When a single Ru adatom on Au(111) under 1.5% of biaxial compression is calculated with r²SCAN+rVV10 (remark: this method missed its lab check on metal adatoms), the adsorption energy relative to the free atom (negative = bound) is -3.134 eV.